{"compound": "wurtzite AlN", "space_group": "P63mc", "system": "Ru on Al's site, charge -2, spin 3/2, about C3v symmetry, nucleus: Al with 4 N at 1.87 to 1.91 Å, 5.26 Å from the atom with the most spin, mean of 6 alike", "method": "HSE", "remark": "the isotropic part lacks core polarization", "isotropic ²⁷Al hyperfine coupling a [MHz]": 1.61, "axial ²⁷Al hyperfine coupling b (A∥ = a + 2b) [MHz]": 0.21}